First-principles data

According to HSE06 hybrid DFT, a Ni<sub>In</sub> center in SrIn<sub>2</sub>S<sub>4</sub> (Fddd) (32h site at (0.09, 0, 0.95)) has a (+1/0) charge transition level above the VBM of 0.07 eV, a (+1/0) charge transition level below the CBM of 3.15 eV, a (0/-1) charge transition level above the VBM of 0.91 eV and a (0/-1) charge transition level below the CBM of 2.31 eV.